Hf3ZrC2N2 [C2/m], +2.4% (001) biaxial strain by LDA (VWN) -> density of states within about 0.2 eV of the Fermi level 0.250 states/eV per atom
hexagonal Ni2P, [0001] axis strained uniaxially by -3.6% by PBE -> density of states within about 0.2 eV of the Fermi level 0.624 states/eV per atom, uniaxial stress, positive in tension -4.546 GPa
iron cobalt telluride (Fe3CoTe4) [P-4m2], -3% (001) biaxial strain by rev-vdW-DF2 -> density of states within about 0.2 eV of the Fermi level 0.986 states/eV per atom, spin polarisation near the Fermi level -13.06 %, largest spin moment on one atom 1.993 μB, energy relative to the unstrained cell 14.32 meV/atom, mean in-plane stress, positive in tension -3.064 GPa
ordered In0.75Ga0.25P [I-43m] by PBEsol -> density of states within about 0.2 eV of the Fermi level 0.374 states/eV per atom
Re2AgZn intermetallic [P4/mmm] by PBE -> density of states within about 0.2 eV of the Fermi level 0.809 states/eV per atom, mean Fermi velocity 5.165 10⁵ m/s
titanium platinum nickel silicide (Ti2PtNiSi4) [Pm] by MS2 -> density of states within about 0.2 eV of the Fermi level 0.394 states/eV per atom
HfNbB4 [P6/mmm] by LAK -> density of states within about 0.2 eV of the Fermi level 0.234 states/eV per atom
lanthanum indium gallium sulfide (LaInGa2S6) [P4/mmm] by PBE -> density of states within about 0.2 eV of the Fermi level 0.714 states/eV per atom
Ga2NAs [R3m] by r2SCAN+D3(BJ)-ATM -> density of states within about 0.2 eV of the Fermi level 0.123 states/eV per atom
LaNi2Sn2 intermetallic [I4/mmm] by PBE -> density of states within about 0.2 eV of the Fermi level 0.792 states/eV per atom, Drude plasma energy (mean over directions) 4.434 eV, Drude plasma energy (in the basal plane) 4.066 eV, Drude plasma energy (along c) 5.091 eV, resistivity times mean free path, ρλ (mean over directions) 12.43 10⁻¹⁶ Ω m², resistivity times mean free path, ρλ (in the basal plane) 14.10 10⁻¹⁶ Ω m²
WMoN2 [Pmc21], -1.5% biaxial strain in the (100) plane by LAK -> density of states within about 0.2 eV of the Fermi level 0.322 states/eV per atom
BaPd2PAs [P4mm], shear strain of +3% between the [001] and [100] directions by revPBE -> density of states within about 0.2 eV of the Fermi level 0.364 states/eV per atom
TaTiRu2Rh2Co2 [Pmmm], +2.4% (001) biaxial strain by r2SCAN -> density of states within about 0.2 eV of the Fermi level 0.958 states/eV per atom
zirconium telluride (ZrTe2) [P-3m1], at 3 GPa by LDA -> density of states within about 0.2 eV of the Fermi level 0.369 states/eV per atom, mean Fermi velocity 5.762 10⁵ m/s, shear modulus (Hill average) 32.74 GPa, Young's modulus (Hill average) 81.70 GPa, elastic constant C11 100.5 GPa, elastic constant C12 27.76 GPa
Sn3TeSe5 [P3m1] by r2SCAN+rVV10 -> density of states within about 0.2 eV of the Fermi level 0.124 states/eV per atom
V [Im-3m] by PBE -> density of states within about 0.2 eV of the Fermi level 1.707 states/eV per atom, mean Fermi velocity 4.086 10⁵ m/s